{"compound": "HfZrO4", "space_group": "Pc", "system": "Y on Zr's site next to interstitial H, net spin 0 μB at charge 0 and 1 μB at charge -1", "method": "HISS", "remark": "one charge is never the lowest (negative U); such values missed their lab check", "relaxation energy (charge 0, from the geometry of charge -1) [eV]": 1.21, "Huang Rhys factor (charge 0, from the geometry of charge -1)": 21, "effective phonon energy (charge 0, along the 0/-1 configuration coordinate) [meV]": 52, "effective phonon energy (charge -1, along the 0/-1 configuration coordinate) [meV]": 48}
{"compound": "gas-phase reaction IrCl3 + H2O2 → Ir(OOH)Cl2 + HCl", "method": "PW6B95-D3(BJ)//ωB97X-D3(BJ)", "remark": "the same calculation in ωB97M-V missed its lab check on transition metals' reaction enthalpies; a ground state's spin is unsure; strong spin-orbit coupling is left out", "reaction enthalpy at 298 K [kJ/mol]": 11.0}
{"compound": "supported Re_4 cluster on a single layer of WS2", "system": "lowest-energy 3D or upright configuration", "method": "r2SCAN+rVV10", "shortest Re-Re distance within the cluster [Å]": 2.39, "shortest distance to a surface S atom [Å]": 2.21, "net Bader charge on the cluster [e]": 1.37, "net Hirshfeld spin moment on the cluster [μB]": 0.0, "adhesion energy against the free cluster frozen in this shape (positive if bound) [eV]": 6.44}
{"compound": "wurtzite GaN", "space_group": "P63mc", "system": "Ca on Ga's site next to a vacancy of N, charge +1, spin 1/2, about Cs symmetry, nucleus: Ga with 3 N at 1.88 to 1.89 Å, 3.61 Å from the atom with the most spin", "method": "HSE06", "remark": "rough, as it's sensitive to the k-mesh; the isotropic part lacks core polarization", "principal ⁶⁹Ga hyperfine value (smallest in size) [MHz]": 28.2, "principal ⁶⁹Ga hyperfine value (middle in size) [MHz]": -35.6, "principal ⁶⁹Ga hyperfine value (largest in size) [MHz]": -35.8}
{"compound": "amorphous Ga-Zn oxide (Ga:Zn = 1:1)", "system": "O atom (neighbours Ga at 1.86 Å (which has 4 O), Ga at 1.89 Å (4 O), Zn at 1.96 Å (4 O); 3.16 Å from the defect) at an O vacancy (charge +2; the missing O was bonded to 2 Ga and 1 Zn; nearest metals Zn at 2.7 Å, Ga at 2.7 Å, Ga at 3.1 Å, Zn at 3.7 Å and Ga at 3.8 Å), 1 eV broadening, energy scale calibrated to ZnO's measured peak", "method": "r2SCAN with half a core hole", "remark": "not checked against measurements; a learned potential made the glass", "peak cross-section of the O K-edge absorption (1st of 3 peaks) [Mb]": 1.27, "peak cross-section of the O K-edge absorption (2nd of 3 peaks) [Mb]": 1.04, "peak cross-section of the O K-edge absorption (3rd of 3 peaks) [Mb]": 0.53}
{"compound": "F diffusion along the coincidence interface of Cu(111) with β-Si3N4(0001)", "system": "9:1 coincidence cell, rotation angle 0°, Si3N4 strained by -0.3% and -0.3%", "method": "PBEsol", "remark": "the same calculation in r2SCAN missed its lab check; an idealized interface", "energy of the substitutional F above the most stable state of F there [eV]": 0.00, "energy of the pair of substitutional F and a vacancy on Cu sites above the most stable state of F there [eV]": 0.03, "energy of the interstitial F above the most stable state of F there [eV]": 0.16}
{"compound": "α-quartz SiO2(10-10) with 7.6 vicinal silanols per nm²", "system": "ordered monolayer of the aminosilane C14H16F17NSi (O-H* + R-SiMe2(NMe2) → O-SiMe2R* + HNMe2, R = 1H,1H,2H,2H-perfluorodecyl), 2.55 molecules per nm², 2 per cell", "method": "r2SCAN+rVV10 on rev-vdW-DF2 geometries", "remark": "not checked against measurements", "reaction energy per molecule (from the uncoated surface and the gas, negative if favourable) [eV]": -1.37}
{"compound": "wurtzite AlN", "system": "Ca–vacancy defect pair (CaAl–VN), charge 0, atom: N with 3 Al at 1.83 to 1.84 Å and 1 Ca at 2.20 Å, 2.2 Å from the defect", "method": "r2SCAN", "remark": "the vacancy's electrons may be shared out unevenly", "Bader charge of N (ground state) [e]": -2.30, "change in the Bader charge of N (from the perfect crystal) [e]": 0.10}